Simulation summary

crystal & space group & case & measured & theory & result \\
\hline
orthorhombic Sc-Ni-Rh compound Sc6Ni2Rh(121) slab & #71 & no spin & - & r2SCAN & surface energy per unit area 1.50 J m-2 \\
cubic Ti3SbN & #221 & - & - & r2SCAN & theoretical density 6.26 g cm⁻³; ΔE vs. competing phases 149 meV per atom; E_coh per atom 5.26 eV/atom; Fermi-level density of states 0.67 per eV per atom \\
ZnGeAsP & I212121 & - & - & r2SCAN & mean atomic volume 21.2 Å3/atom \\
cubic Ti-Sn compound Ti3Sn & #221 & - & Ti3Sn (P63/mmc): density 6 g/cm³ & r2SCAN & theoretical density 5.91 g cm⁻³; ΔE vs. competing phases 41 meV per atom; E_coh per atom 4.63 eV/atom; Fermi-level density of states 0.84 per eV per atom \\
LaV3O9 & P21/m & - & - & r2SCAN & magnetization M 0.00 μB per atom \\
tetragonal Fe3B2 (iron boride) & #127 & (211) face & - & r2SCAN & surface energy per unit area 2.66 J m-2 \\
wurtzite LaN & P63mc & - & - & the RPA on a second structure type (on r2SCAN's orbitals) & RPA relative energy of the rock-salt structure -58 meV per atom \\
tetragonal MgCdZn2Te4 (magnesium cadmium zinc telluride) & #121 & (001) face & - & r2SCAN+rVV10 & surface energy per unit area 0.48 J m-2 \\